{"formula": "La3BiS6", "sg": "R-3, no. 148", "xc": "r²SCAN+rVV10 shifted to the HSE06 gap", "real part of the refractive index at 589 nm with the electric field perpendicular to c": 2.73, "refractive index n_c at 589 nm": 2.65}
{"formula": "Np2N2Se", "sg": "P-3m1, no. 164", "xc": "r²SCAN shifted to the HSE06 gap", "real part of the refractive index at 589 nm with the electric field perpendicular to c": 5.45, "refractive index n_c at 589 nm": 3.56}
{"formula": "YbAlO3", "sg": "Pnma, no. 62", "xc": "r²SCAN shifted to the HSE06 gap", "RI at 589 nm (along a)": 1.87, "real part of the refractive index for E ∥ b at 589 nm": 1.88, "refractive index n_c at 589 nm": 1.89}
{"formula": "CuNpF6", "sg": "P-1, no. 2", "xc": "r²SCAN shifted to the HSE06 gap", "refractive index at 589 nm in a direction 46° from the a axis": 1.57, "index of refraction at 589 nm along a principal axis tilted 17° from b": 1.64, "refractive index at 11° from [001] at a wavelength of 589 nm": 1.66}
{"formula": "Sr3Cu2Cd2Sb4", "sg": "P-3m1, no. 164", "xc": "r²SCAN+rVV10 shifted to the HSE06 gap", "real part of the refractive index at 589 nm with the electric field perpendicular to c": 4.74, "refractive index n_c at 589 nm": 4.45}
{"formula": "Li3Sc2PuSe6", "sg": "C2/m, no. 12", "xc": "r²SCAN shifted to the HSE06 gap", "refractive index at 589 nm nearly normal to the ab plane": 2.54, "refractive index at 589 nm in a direction 13° from the a axis": 2.86, "index of refraction at 589 nm along a principal axis tilted 13° from b": 2.87}
{"formula": "Al2GeSe4", "sg": "Cccm, no. 66", "xc": "r²SCAN shifted to the HSE06 gap", "RI at 589 nm (along a)": 3.22, "real part of the refractive index for E ∥ b at 589 nm": 3.67, "refractive index n_c at 589 nm": 3.57}
{"formula": "Rb2TcF6", "sg": "P-3m1, no. 164", "xc": "r²SCAN shifted to the HSE06 gap", "real part of the refractive index at 589 nm with the electric field perpendicular to c": 1.56, "refractive index n_c at 589 nm": 1.54}
{"formula": "RaRuF6", "sg": "R-3m, no. 166", "xc": "r²SCAN shifted to the HSE06 gap", "real part of the refractive index at 589 nm with the electric field perpendicular to c": 1.67, "refractive index n_c at 589 nm": 1.69}
{"formula": "kesterite Cu2MgSnSe4", "xc": "r²SCAN shifted to the HSE06 gap", "real part of the refractive index at 589 nm with the electric field perpendicular to c": 3.18, "refractive index n_c at 589 nm": 3.29}
{"formula": "HoInSe2", "sg": "R-3m, no. 166", "xc": "r²SCAN+rVV10 shifted to the HSE06 gap", "real part of the refractive index at 589 nm with the electric field perpendicular to c": 3.31, "refractive index n_c at 589 nm": 3.67}
{"formula": "LiAlAs2O7", "sg": "C2, no. 5", "xc": "r²SCAN shifted to the HSE06 gap", "refractive index at 589 nm in a direction 5° from the a axis": 1.73, "refractive index at 589 nm nearly normal to the ab plane": 1.76, "real part of the refractive index for E ∥ b at 589 nm": 1.77}
{"formula": "CdTe", "sg": "Pbca, no. 61", "xc": "r²SCAN+rVV10 shifted to the HSE06 gap", "RI at 589 nm (along a)": 2.96, "real part of the refractive index for E ∥ b at 589 nm": 3.08, "refractive index n_c at 589 nm": 3.09, "measured": "CdTe (F-43m): refractive index 2.84 (single crystal, infrared); CdTe (phase not stated): refractive index 2.84 (visible light, region of no absorption)"}
{"formula": "C12H10ClFN2O2", "sg": "P-1, no. 2", "xc": "r²SCAN+rVV10 shifted to the HSE06 gap", "refractive index at 589 nm in a direction 55° from the a axis": 1.62, "refractive index at 589 nm in a direction 39° from the a axis": 1.85, "refractive index at 48° from [001] at a wavelength of 589 nm": 2.03}
{"formula": "RbPaSeS2", "sg": "P4/mmm, no. 123", "xc": "r²SCAN+rVV10 shifted to the HSE06 gap", "real part of the refractive index at 589 nm with the electric field perpendicular to c": 3.67, "refractive index n_c at 589 nm": 3.41}
{"formula": "CuAlGeSe4", "sg": "I-4, no. 82", "xc": "r²SCAN shifted to the HSE06 gap", "real part of the refractive index at 589 nm with the electric field perpendicular to c": 3.38, "refractive index n_c at 589 nm": 3.17}
{"formula": "Na2CeNpS4", "sg": "P2/m, no. 10", "xc": "r²SCAN shifted to the HSE06 gap", "index of refraction at 589 nm for light polarized perpendicular to the ab-plane": 2.19, "index of refraction at 589 nm along a principal axis tilted 23° from b": 2.54, "refractive index at 589 nm in a direction 23° from the a axis": 2.64}
{"formula": "Ba2YCu2CoO7", "sg": "Pmmm", "xc": "r²SCAN+U shifted to the HSE06 gap", "RI at 589 nm (along a)": 3.11, "real part of the refractive index for E ∥ b at 589 nm": 3.46, "refractive index n_c at 589 nm": 2.92}
{"formula": "Cd(HSO4)2", "sg": "P21/c", "xc": "r²SCAN+rVV10 shifted to the HSE06 gap", "refractive index n_c at 589 nm": 1.62, "real part of the refractive index for E ∥ b at 589 nm": 1.64, "RI at 589 nm (along a)": 1.64}
{"formula": "RbAgCu2Br4", "sg": "I222, no. 23", "xc": "r²SCAN+rVV10 shifted to the HSE06 gap", "RI at 589 nm (along a)": 1.99, "real part of the refractive index for E ∥ b at 589 nm": 1.94, "refractive index n_c at 589 nm": 1.93}
{"formula": "barium monoferrite (BaFe2S4)", "sg": "I4/m", "xc": "r²SCAN shifted to the HSE06 gap", "real part of the refractive index at 589 nm with the electric field perpendicular to c": 2.81, "refractive index n_c at 589 nm": 3.23}
{"formula": "LaFeGe2O7", "sg": "P21/c", "xc": "r²SCAN+U shifted to the HSE06 gap", "refractive index at 589 nm in a direction 56° from the a axis": 1.90, "refractive index at 28° from [001] at a wavelength of 589 nm": 1.93, "real part of the refractive index for E ∥ b at 589 nm": 2.00}
{"formula": "Sr2UO5", "sg": "P2_1/c, no. 14", "xc": "r²SCAN shifted to the HSE06 gap", "refractive index at 589 nm in a direction 7° from the a axis": 1.89, "real part of the refractive index for E ∥ b at 589 nm": 1.98, "refractive index at 589 nm nearly normal to the ab plane": 1.99}
{"formula": "FrCuF3", "sg": "P4/mbm, no. 127", "xc": "r²SCAN shifted to the HSE06 gap", "real part of the refractive index at 589 nm with the electric field perpendicular to c": 1.59, "refractive index n_c at 589 nm": 1.73}